ordered W0.5Mo0.5O3 (P4/nmm), P4/nmm ordered phase, 33% dissimilar pairs / PET-OMAD-S (machine-learned potential) / energy difference ΔE with respect to the P4/nmm arrangement having 100% dissimilar-atom pairs -1.159 meV per atom